Compound, Space group, Case, Functional, Result
DyAu2In, Fm-3m, -, HSE06 hybrid DFT, D(E) averaged from about 0.2 eV below to about 0.2 eV above E_F 1.802 states/eV per atom; spin polarisation of the electronic states near the Fermi level -83.65 %; largest atomic spin magnetic moment 5.023 μB
TiV₆Mo₅, -, "slab model of the (010) surface, about 13 Å thick ({110} on the underlying cubic axes)", HSE06 hybrid DFT, D(E) averaged from about 0.2 eV below to about 0.2 eV above E_F 0.817 states/eV per atom
(112̄0) RhTeS₂ surface, "R3̄m, #166", 8.8 Å film, GAM, D(E) averaged from about 0.2 eV below to about 0.2 eV above E_F 0.317 states/eV per atom
(110) TiNbCN surface, "I4₁md, #109", 4.6 Å film, r2SCAN+SOC, D(E) averaged from about 0.2 eV below to about 0.2 eV above E_F 0.461 states/eV per atom